Calculated properties

[DFT-PBE] Ti3Se4 (0001) (#176), t_film = 8.9 Å: average nearest-neighbour interatomic distance = 2.501 Å, vertical distance between the film's topmost and bottommost nuclei = 7.946 Å, shortest nearest-neighbor distance = 2.432 Å